crystal, space group, case, theory, calculated min. direct gap [eV]
W3MoS3Se5, No. 156, -1.2% biaxial strain in the (0001) plane, GFN1-xTB (tight binding), 1.244
Cs2LiBiBr6, Fm-3m, -1% uniaxial strain along [111], PBE0@PBE, 4.798